1. amorphous phase of In-Ga-Zn-O with 4:1:1 cation stoichiometry, H atom (neighbours In at 1.75 Å (which has 4 O), In at 2.19 Å (3 O); nearest O at 2.45 and 2.54 Å) at an O vacancy holding one H (charge -1; as H on metal; the missing O was bonded to 4 In; nearest metals In at 1.6 Å, In at 2.0 Å, In at 2.3 Å, In at 2.7 Å and In at 3.8 Å): r2SCAN meta-GGA (remark: such values missed their lab check, which had only other elements; a learned potential made the glass; it may ionize in a larger cell; metals trap two of the electrons, and in HSE06 such forms are almost never as stable as charge +1) ²H quadrupole coupling constant C_Q 0.062 MHz, EFG tensor asymmetry 0.17
2. amorphous In-Zn oxide (In:Zn = 2:1), H atom (neighbours In at 1.99 Å (which has 5 O), In at 2.06 Å (5 O); nearest O at 2.58 and 2.63 Å) at interstitial H (charge -1; as H on metal; nearest metals In at 2.0 Å, In at 2.1 Å, In at 2.8 Å, In at 3.0 Å and Zn at 3.0 Å): r2SCAN meta-GGA (remark: such values missed their lab check, which had only other elements; a learned potential made the glass; usually not the lowest form at this charge; includes a lasting rearrangement of the glass) ²H quadrupole coupling constant C_Q 0.044 MHz, EFG tensor asymmetry 0.07
3. a-InZnO (In:Zn = 1:3), H atom (neighbours Zn at 1.67 Å (which has 3 O), In at 2.00 Å (3 O); nearest O at 2.41 and 2.56 Å) at an O vacancy holding one H (charge -1; as H on metal; the missing O was bonded to 3 In and 1 Zn; nearest metals In at 1.6 Å, In at 2.0 Å, Zn at 2.3 Å, In at 2.7 Å and In at 3.6 Å): LAK on r2SCAN geometries (remark: such values missed their lab check, which had only other elements; a learned potential made the glass; it may ionize in a larger cell; metals trap two of the electrons, and in HSE06 such forms are almost never as stable as charge +1) ²H quadrupole coupling constant C_Q 0.057 MHz, EFG tensor asymmetry 0.31
4. a-InGaO (In:Ga = 1:2), H atom (of a hydroxyl; nearest O at 0.986 and 1.77 Å; its O has Ga at 2.00 Å (which has 5 O), In at 2.19 Å (5 O), In at 2.40 Å (6 O)) at interstitial H (charge +1; as a hydroxyl; nearest metals Ga at 2.5 Å, In at 2.6 Å, Ga at 2.6 Å, In at 2.7 Å and In at 2.9 Å): HSE06 on r2SCAN geometries (remark: such values missed their lab check, which had only other elements; a learned potential made the glass) ²H quadrupole coupling constant C_Q 0.229 MHz, EFG tensor asymmetry 0.02